Calculated properties

Within r2SCAN, Zr2PtAu (space group P21/m) is found to have a N(E_F) with SOC of 0.64 per eV per atom.
Within r2SCAN, SrAu3Sc4O12 (space group Im-3) is found to have a N(E_F) with SOC of 0.45 per eV per atom.
Within r²SCAN+rVV10, Y6Si2SbSe3 (space group C2/m) is found to have a N(E_F) with SOC of 0.18 per eV per atom.
Within r2SCAN, Ta2Cr2CoNi (space group Amm2) is found to have a N(E_F) with SOC of 0.97 per eV per atom and a cohesive energy with SOC of 5.26 eV per atom.
YAu6In (space group C2/m) was studied in r2SCAN, where its N(E_F) with SOC equals 0.32 per eV per atom.
Sn6As2TeS3 (space group C2/m) was studied in r²SCAN+rVV10, where its N(E_F) with SOC equals 0.37 per eV per atom.
Within r2SCAN, La4CoPt3 (space group Pmm2) is found to have a N(E_F) with SOC of 0.67 per eV per atom and a cohesive energy with SOC of 5.32 eV per atom.
Within r2SCAN, In6Sn5 (space group C2/m) is found to have a N(E_F) with SOC of 0.44 per eV per atom.